Computed values

crystal  system  theory  remark  result
atomic N on the (111) facet of Rh precovered with 1.9 MeCp ligands per square nanometre  1.57 nm² cell  RPBE//rev-vdW-DF2  the same calculation in rev-vdW-DF2 missed its lab check on clean surfaces  formation energy (against NH3(g) and H2(g)) 0.79 eV
interstitial carbon near the 4H-SiC(11$\bar{2}$0)/SiO$_2$ interface  0.7 Å into the amorphous SiO2 from interface 2, bonded to 1 C + 1 O at charge +2, bonded to 1 O + 2 Si at charge -2, Fermi level at the VBM of 4H-SiC, against graphite  HISS  one site in one model; includes a wider rearrangement of the stack; the defect moves or rebonds away from this site; its depth differs with its charge; not checked against measurements  formation energy (charge -2) 10.38 eV